{"compound": "clean (001) surface of C54-phase TiSi2 compared with an amorphous SiO2 surface bearing 4.1 OH/nm²", "system": "initial uptake of tricarbonyl(trimethylenemethane)ruthenium after the inhibitor butanethiol (100 Pa; a layer with a one-molecule gap in each cell wherever it stays), precursor at 10 Pa", "method": "transition-state theory on r2SCAN+rVV10 (no better than guessing on published processes)", "remark": "this method missed its lab check on sticking probabilities; first steps on ideal surfaces, not a film's selectivity; one patch of a glass that a learned potential made; the limits are for a further step that takes 1 s or no time; the reference surface relaxed to a lower form; the slab has a lower form; this approach missed its lab check on selectivity; uptake on TiSi2(001) is rough", "lower limit of log10 of the uptake rate on TiSi2(001) over that on SiO2 at 150 °C": -15.6, "lower limit of log10 of the uptake rate on TiSi2(001) over that on SiO2 at 250 °C": -12.7, "lower limit of log10 of the uptake rate on TiSi2(001) over that on SiO2 at 350 °C": -10.8, "upper limit of the base-10 logarithm of the uptake rate on TiSi2(001) relative to SiO2 at 150 °C": -10.1, "upper limit of the base-10 logarithm of the uptake rate on TiSi2(001) relative to SiO2 at 250 °C": -6.8, "upper limit of the base-10 logarithm of the uptake rate on TiSi2(001) relative to SiO2 at 350 °C": -3.8}